Calculated properties

DFT-HSE06 predicts that SrSn<sub>2</sub>P<sub>2</sub> (space group P-3m1) has a total magnetic moment per atom of 0.00 Bohr magnetons per atom.
DFT-PBE gives CaAg<sub>2</sub>Si<sub>2</sub> (space group I4/mmm) (wavelength: 633, thickness: 10) a lowest plasma energy ħω_p over all polarisations of 4.98 eV, a lowest plasmon energy ħω_pl of 13.39 eV, a negative of the ratio of the real to the imaginary part of the permittivity at 633 nm of 0.00, a color coordinate L* of 72 and a photon-energy span of the hyperbolic band of 0.00 eV.
DFT-r2SCAN predicts that CaLa<sub>3</sub>P<sub>2</sub>Te<sub>2</sub> (space group R-3m) has an atomic volume of 30.4 Å³/atom.
DFT-PBEsol predicts that ReGa (space group P6<sub>3</sub>/mmc) has a room-temperature resistivity of 44.0 μΩ-cm.